Simulation summary

Task: estimate the r²SCAN+rVV10 result for a surface Mo atom (bonded to 2 O and 10 Mo, and to N of the adsorbate; 1.0 Å below the adsorbate-free surface's top heavy atom) beside intact adsorbed HfCp(NMe2)3 on Mo(110) with one threefold-site O atom per two top-layer Mo atoms (2×1 periodicity) (areal coverage of 0.89 per square nanometer) (remark: at best metastable, as a reacted form is lower).
Answer: shortest Mo–O bond length 2.07 angstrom, longest Mo–O bond length 2.12 angstrom, smallest bond length d(Mo–Mo) 2.52 angstrom, maximum bond distance r_max(Mo–Mo) 3.23 angstrom and length of the Mo-N bond to the adsorbed species 2.45 angstrom